Computed values

## SrAsF (Cmcm)
r2SCAN meta-GGA results
near-Fermi-level density of states (DOS, window half-width ≈ 0.4 eV): 0.157 states/eV per atom

## VMoSe₂Te₂ (Pm), 2D sheet, 1L
rVV10 results
remark: doubtful
work function φ: 5.50 eV

## W₃Ti₂, (0001) thin film, approximately 9 Å thick, {111} in cubic notation, with aluminum replacing the outermost titanium
DFT (PBEsol) results
near-Fermi-level density of states (DOS, window half-width ≈ 0.2 eV): 1.069 states/eV per atom

## NiCaCN (P4/nmm)
MACE-MPA-0 (machine-learned potential) results
formation energy: -0.56 eV atom⁻¹

## Ag3CuI4 (I-42m), neutral Cu vacancy, 32-atom cell
HSE06 hybrid DFT results
calculated maximum gap around the Fermi energy: 2.568 eV
calculated energy gap between occupied and unoccupied states: 0.000 eV

## L12 TiAl3 (Pm-3m), Fe substituting for Al, 1 in 24
DFT (PBEsol) results
remark: doubtful
total magnetic moment per cell: 0.767 μ_B

## Ti2Te (I4/mmm), (100) surface, 8.7 Å film
mBEEF results
near-Fermi-level density of states (DOS, window half-width ≈ 0.2 eV): 0.923 states/eV per atom

## t-hafnium oxide, W_{Hf} center, with 25% tungsten
r2SCAN meta-GGA results
remark: doubtful
calculated maximum gap around the Fermi energy: 2.325 eV
measured: undoped HfO2 (amorphous): band gap 5.7 eV (electron energy loss spectroscopy)

## WHfN (P3m1), (11-20) facet, film thickness 4.7 Å
r2SCAN+D3(BJ) results
near-Fermi-level density of states (DOS, window half-width ≈ 0.2 eV): 0.483 states/eV per atom

## CoIrLaO₆ (P312)
HSE06 hybrid DFT results
magnetic moment: 0.33 Bohr magnetons per atom

## SnIr₂LaSb (Cmme), Ge_{Sn} center, 1 out of 6
DFT (PBEsol) results
ΔE_sub: -0.24 eV

## Tl6AsPO8 (P3)
MACE-MPA-0 (machine-learned potential) results
aggregate shear-wave velocity V_S: 0.907 km/s
Debye temperature Θ_D from the average sound velocity: 104.5 K